Calculated properties

r²SCAN predicts that an In atom (bonded to 5 O at 2.07 to 2.23 Å) in amorphous 5:1:6 indium-gallium-zinc oxide (no defects, quench #1) (remark: such values missed their lab check, which had only other elements; a learned potential made the glass; the sign means little, as η is near 1) has a quadrupole coupling C_Q of ¹¹⁵In of 211 MHz and a field-gradient asymmetry η of 0.98.

GGA-PBEsol predicts that polar orthorhombic (Pca21) HfO2 with Zr on 50% of the cation sites, with the dopants filling adjacent cation planes in turn, normal to the polar phase's c axis (stress-free, Hf16Zr16O64 cell) (remark: not checked against measurements) has a Hill bulk modulus of 215 GPa and a Hill shear modulus of 109 GPa.

r²SCAN predicts that an H atom (neighbours Ga at 1.64 Å (which has 3 O), Ga at 1.84 Å (3 O); nearest O at 2.67 and 2.81 Å) at an O vacancy holding one H (charge -1; as H on metal; the missing O was bonded to 2 Ga and 1 Zn; nearest metals Ga at 1.8 Å, Ga at 1.9 Å, Zn at 2.4 Å, Zn at 3.1 Å and Zn at 3.3 Å) in low-density a-InGaZnO4 (ρ = 5.24 g/cm³) (remark: such values missed their lab check, which had only other elements; a learned potential made the glass; metals trap two of the electrons, and in HSE06 such forms are almost never as stable as charge +1) has a quadrupole coupling C_Q of ²H of 0.061 MHz and a field-gradient asymmetry η of 0.38.

ωB97M-V//PBE0-D3(BJ) gives gaseous Cu(acac) (acac: acetylacetonato) a ground-state spin multiplicity of 1.

PBE0-D3(BJ)/SMD//B3LYP-D4 with 12 explicit outer waters predicts that the aqueous equilibrium [Ru(C3H4N2)(H2O)5]³⁺ + C3H4N2 ⇌ [Ru(C3H4N2)2(H2O)4]³⁺ + H2O (ligand, in any protonation state: imidazole) (remark: the same calculation in ωB97M-V/SMD missed its lab check; the method's mean absolute error on like measurements is 2.2 log units) has a log10 of the binding constant at 25 °C of 9.2.

r²SCAN+rVV10 predicts that the reaction Y* + 3 F* + 3 CH4(g) → Y vacancy + Y(CH3)3(g) + 3 HF(g) at a top Y atom (originally bonded to 3 O and 3 F) on F-terminated bixbyite Y2O3(111) (3.1 F nm⁻²) (1.94 nm² surface cell) (remark: this method missed its lab check on which materials etch) has an overall reaction energy per atom removed of 17.04 eV.

ωB97M-V//ωB97X-D3(BJ) gives the gas-phase ion-pair formation e⁻ + Ti(MeCp)F3 → Ti(MeCp)F2⁺ + F⁻ + e⁻ (remark: not checked against measurements) a thermochemical threshold energy at 0 K of 9.54 eV.

transition-state theory on rev-vdW-DF2//r²SCAN+rVV10 gives the reaction MoCl5 → MoCl4* + Cl* at a full inhibitor layer of pivalic acid (bound by tBuCOOH → C5H9O2* + ½ H2; 3.9 per nm²), less one molecule per cell, on clean TiN(100) (lateral cell area 1.78 nm², under 10 Pa of gas) (remark: not checked against measurements; a product has no bond to the surface, and might desorb; each molecule is taken to wait as the bound ion; with estimated vibrations) a log10 of the reverse rate constant in s⁻¹ (400 °C) of 5.0.